Computed values

## zinc-blende GaN co-doped with 8.33% Mg on the cation sublattice and 8.33% O on the anion sublattice, fully relaxed, single Ga44Mg4N44O4 SQS
r2SCAN meta-GGA results
remark: not checked against measurements
energy difference from the wurtzite phase, E − E_wurtzite: 8.8 meV per formula unit

## β-N4Si3 in P63/m, hexagonal, Re_Si
HSE06 hybrid DFT results
d_min(Re–N), q = +2: 1.83 Å
off-center displacement of Re (charge state +2): 0.13 Å
d_min(Re–N), q = +1: 1.85 Å
off-center displacement of Re (charge state +1): 0.23 Å
d_min(Re–N), q = 0: 1.89 Å
off-center displacement of Re (charge state 0): 0.33 Å

## GaInO4Zn in P2/m, monoclinic, F_i, Ga and Zn ordered in rows, charge 0, spin 1/2, about Cs symmetry, nucleus: Ga with 5 O at 1.94 to 2.11 Å and 1 F at 2.03 Å, 4.26 Å from the atom with the most spin
r²SCAN on HSE06 geometries results
⁶⁹Ga quadrupole coupling constant: 6.03 MHz
spin-up minus spin-down electron count in the atom's Voronoi cell: 0.000 electrons

## MoSi2 in I4/mmm, tetragonal, vacancies created by randomly removing Si atoms, 5.8 defects per 100 lattice sites, i.e. 9% of the Si sublattice
DFT (PBEsol) results
D_calc: 6.23 g/cm³
(V − V_perfect)/V_perfect at equal number of lattice sites (uncertainty ≥ 0.5 pp): -1.4 %